{"compound": "BaSrZr2O6", "space_group": "R3m", "method": "DFT-PBEsol", "calculated band-gap energy [eV]": 3.27}
{"compound": "InNbC2", "space_group": "P63mc", "method": "SCAN", "calculated band-gap energy [eV]": 0.53}
{"compound": "TiPBr", "space_group": "P3m1", "system": "biaxially strained by -1% in the (0001) plane", "method": "DFT-PBE", "calculated band-gap energy [eV]": 1.01}
{"compound": "Li2SnN2", "space_group": "P-3m1", "system": "uniaxial ε_[0001] = +1.5%, ε⊥ = 0", "method": "GW (G₀W₀@LDA)", "calculated band-gap energy [eV]": 2.99}
{"compound": "InAlN2", "space_group": "I-42d", "method": "HSE06@PBE", "calculated band-gap energy [eV]": 2.49, "measured": "Al0.5In0.5N (alloy, wurtzite, P63mc): optical gap = 2.56 eV (film, sputtered on sapphire, degenerate n-type 10^20-10^21 cm-3, Burstein-Moss shifted)"}
{"compound": "niobium(V) oxide", "space_group": "P21/m", "system": "uniaxial ε_[100] = +2.4%, ε⊥ = 0", "method": "HSE06@PBE", "calculated band-gap energy [eV]": 4.60, "measured": "unstrained Nb2O5 (phase not stated): band gap = 3.4 eV (approximate)"}
{"compound": "Mo2Si5C7", "space_group": "R3m", "method": "GFN1-xTB (tight binding)", "calculated band-gap energy [eV]": 0.00}
{"compound": "lead(II) sulfide", "system": "two-dimensional (2D) nanosheet", "method": "hybrid DFT (HSE06)", "calculated band-gap energy [eV]": 2.18}
{"compound": "tausonite (STO)", "system": "+2% [001] uniaxial strain", "method": "B3LYP", "calculated band-gap energy [eV]": 3.47, "measured": "unstrained SrTiO3 (cubic perovskite, Pm-3m): band gap = 3.2 eV"}
{"compound": "In2GaAlS6", "space_group": "P-6m2", "system": "at 1 GPa", "method": "DFT-PBEsol", "calculated band-gap energy [eV]": 0.41}
{"compound": "TaNbV2O10", "space_group": "P4", "system": "[100]–[001] shear strain: +3.38%", "method": "DFT-PBEsol", "calculated band-gap energy [eV]": 1.68}
{"compound": "K3TaO8", "space_group": "I-42m", "system": "+0.8% biaxial strain in the (001) plane", "method": "PBE0@PBE", "calculated band-gap energy [eV]": 6.31}
{"compound": "CoNi4Si10", "space_group": "I4/m", "system": "-2% biaxial strain in the (001) plane", "method": "DFT-PBEsol", "calculated band-gap energy [eV]": 0.00}
{"compound": "ScGa2Al3N6", "space_group": "Cm", "method": "DFT (r2SCAN)", "calculated band-gap energy [eV]": 3.55}
{"compound": "ZrSSe", "space_group": "P3m1", "method": "RPBE", "calculated band-gap energy [eV]": 0.47, "measured": "ZrSSe (P-3m1): band gap = 1.46 eV (single crystal, n-type, approximate)"}
{"compound": "Y2ZnSe4", "space_group": "Fd-3m", "method": "hybrid DFT (HSE06)", "calculated band-gap energy [eV]": 1.14}